Calculated properties

Crystal & Symmetry & Case & Method & Result \\
\hline
LiGdCl4 & I4_1/a & (112) facet, Cl termination above 2 Cl & DFT-r2SCAN & μ_loc (topmost Gd atoms) 6.96 μ_B \\
Y3Co3Al & Cmcm & (100) facet, Y3Co3Al termination above Y3Co3Al & DFT-r2SCAN & μ_loc (topmost Co atoms) 1.48 μ_B \\
BiMnSnO6 & P4_2nm & (100) facet, O termination above 2 O, BiMnSn, 2 O, O, O and 2 O & DFT-r2SCAN & μ_loc (topmost Mn atoms) 1.76 μ_B \\
CuSeO4 & P21/m & (120) surface, ending in O over O & DFT-r2SCAN & μ_loc (topmost Cu atoms) 0.66 μ_B \\
Ba10Cu5O17 & P-1 & (001) facet, half a layer of Cu termination above O and BaO & DFT-r2SCAN & μ_loc (topmost Cu atoms) 0.34 μ_B \\
Cu2GaF6 & Pnnm & (001) facet, Cu termination above 2 F & DFT-r2SCAN & μ_loc (topmost Cu atoms) 0.24 μ_B \\
Co5Ga6 & Immm & (011) facet, Ga termination above Co and Ga & DFT-r2SCAN & μ_loc (topmost Co atoms) 1.41 μ_B \\
FePt5 & Cmmm & (131) facet, FePt5 termination above FePt5 & DFT-r2SCAN & μ_loc (topmost Pt atoms) 0.28 μ_B; μ_loc (topmost Fe atoms) 3.59 μ_B \\
Ba2VS4 & P21/m & (010) surface, ending in half a plane of S over Ba2VS2 and 2 S & r2SCAN+rVV10 & μ_loc (topmost V atoms) 0.81 μ_B \\
Ba2LuIrO6 & Fm-3m & (111) facet, half a layer of Lu termination above BaO3 & DFT-r2SCAN & μ_loc (topmost Ir atoms) 0.76 μ_B \\
ThCr2Si2-type LaCo2Si2 & - & (001) facet, half a layer of La termination above Si & DFT-r2SCAN & μ_loc (topmost Co atoms) 0.88 μ_B \\
CuCd2(PO4)2 & P-1 & (100) surface, ending in half a plane of Cu over O & DFT-r2SCAN & μ_loc (topmost Cu atoms) 0.65 μ_B \\